First-principles data

Formula & Space group & Case & Method & Remark & Result \\
\hline
chlorine-passivated Si$_{0.5}$Ge$_{0.5}$(100)-2×1 surface with a single Cl bonded to every dimer atom & - & etch step (*Si)GeCl3 → *SiCl + GeCl2(g) (GeCl2 leaving; once the site has reacted with 2 HCl), Ge–Cl = 2.15/2.16/2.16 Å and Ge–Si = 2.45 Å at the reacting Ge before scission of its 2.16 and 2.45 Å bonds, 1.22 nm² supercell & r2SCAN+rVV10 & includes the strain of a crowded layer; may include the relief of strain in an etched pit; one random arrangement of the alloy & dipole moment change Δμ$_z$ per cell (z pointing out of the surface, after minus before the step, any volatile product removed) 0.06 e Å \\
amorphous Ga-Zn-O with Ga:Zn = 1:2 & - & O atom (bonded to 2 Ga and 1 Zn; 2.84 Å from the defect) at interstitial H (charge -1; as a hydroxyl; nearest metals Ga at 2.3 Å, Ga at 2.5 Å, Ga at 2.6 Å, Zn at 3.1 Å and Zn at 3.1 Å) & r2SCAN & not checked against measurements; a learned potential made the glass; metals trap two of the electrons, and in HSE06 such forms are almost never as stable as charge +1; without the cell's charged background, about 0.2 eV higher per unit of positive charge; with the core hole its sign may differ & initial-state O 1s core-level binding energy shift relative to the O average in the defect-free film 0.21 eV; initial-state O 1s core-level binding energy shift relative to the same atom in the defect-free structure -0.32 eV \\
Cl adsorbed on clean Mo(100), coverage 10.1 nm⁻² & - & removal of one surface atom as MoCl4(g), lateral cell area of 0.79 nm² & RPBE//r2SCAN+rVV10 & not checked against measurements; an upper bound; r2SCAN+rVV10's magnetism here may be an artefact & energy cost of removal at the easiest site found, with any ligands abstracted from the surface 3.47 eV \\
reaction Ru(EtCp)(dmpd)(g) + 7 N2H4(g) → Ru(s) + 14 HCN(g) + 17 H2(g) & - & dmpd: 2,4-dimethylpentadienyl & RPBE//rev-vdW-DF2 & this method missed its lab check, putting depositions too far uphill & electronic contribution to the reaction energy 14.58 eV; reaction free energy at 200 °C with each gas at 1 bar -5.48 eV; reaction free energy at 300 °C with each gas at 1 bar -8.69 eV; reaction free energy at 400 °C with each gas at 1 bar -11.96 eV \\
CuAl$_2$ (copper dialuminide) & I4/mcm, No. 140 & Ti_Al + C_i defect complex, structure: θ phase, supercell size: 96 sites & RPBE on rescaled r2SCAN geometries & not checked against measurements; the interaction reaches far, so further shells and periodic images may matter; may not be converged with the k-mesh; only an order of magnitude, with no vibrational entropy & log10 of the equilibrium association constant K = [XY]/([X][Y]) in dilute solution at 100 °C (pair and free-solute concentrations per host atom) 3.0; log10 of the equilibrium association constant K = [XY]/([X][Y]) in dilute solution at 400 °C (pair and free-solute concentrations per host atom) 2.3 \\
NH$_2$- and NH-terminated a-Si$_3$N$_4$ (rearranged structure) & - & recoil ejection of Si(NH2) from the surface, entire Si(NH$_2$) fragment knocked perpendicularly away from the surface, initially held by 3 Si–N bonds with its Si atom 2.25 Å lower than the highest atom, lateral cell area 1.16 nm², 0 K & r2SCAN & not checked against measurements; a learned potential made the glass & energy required to fully detach neutral Si(NH$_2$) without re-optimisation of either fragment 12.22 eV \\
LuAuGe & P63mc & r2SCAN structure & HSE06 & - & ballistic-limit conductance per cross-sectional area, current crossing the (0001) plane 0.0386 ×10¹⁵ S/m²; ballistic-limit conductance per cross-sectional area, current crossing the (10$\bar{1}$0) plane 0.0604 ×10¹⁵ S/m²; ballistic-limit conductance per cross-sectional area, current crossing the (11$\bar{2}$0) plane 0.0625 ×10¹⁵ S/m²; ballistic-limit conductance per cross-sectional area, current crossing the (10$\bar{1}$1) plane 0.0573 ×10¹⁵ S/m² \\
In(NH$_2$) + Cl⁻ channel of DEA to gaseous InCl(NH$_2$) & - & - & PBE0-D3(BJ)//ωB97X-D3(BJ) & not checked against measurements & reaction threshold energy from thermochemistry at 0 K -1.18 eV \\
HfO2/SiO2 on Si(001) (model 2) & - & Hf atom (bonded to 7 O at 2.00 to 2.41 Å; 0.5 Å into the amorphous SiO2 from the SiO2/HfO2 interface nearest the channel's upper face) in a stack & HSE06 & one small model of the interface & ground-state IAO charge of Hf 1.65 e \\
amorphous In-Zn-O with In:Zn = 1:1 & - & O atom (bonded to 2 In and 2 Zn; 2.61 Å from the defect) at an O vacancy (charge +2; the missing O was bonded to 1 In and 3 Zn; nearest metals Zn at 2.3 Å, Zn at 2.3 Å, Zn at 2.5 Å, In at 2.5 Å and Zn at 3.0 Å) & r2SCAN & such values missed their lab check; a learned potential made the glass & ¹⁷O quadrupolar coupling constant C_Q 3.08 MHz; quadrupole asymmetry parameter η 0.65 \\
monoclinic zirconia & - & oxygen divacancy (VO–VO), charge -1, spin 1/2, on the O site with 4 Zr at a mean 2.21 Å and the O site with 4 Zr at a mean 2.21 Å, about Ci symmetry, nucleus: Zr with 7 O at 2.05 to 2.28 Å, 4.07 Å from the atom with the most spin, mean of 2 alike & PBEsol on HSE06 geometries & - & net spin within the atom's Voronoi cell 0.003 electrons \\
a vacancy of O at the 180° domain wall on (100) in tetragonal PbTiO3 & - & with a and b clamped to SrTiO3, charge +2, defect at (0, 0.5, 0.5) of the non-polar parent's cell, one defect per 65 Å² of wall, wall moving held flat & HSE06 on r2SCAN+rVV10 geometries & not checked against measurements; may not be converged with the cell's length & barrier to domain-wall motion in the defect-free reference, same wall area 0.402 eV \\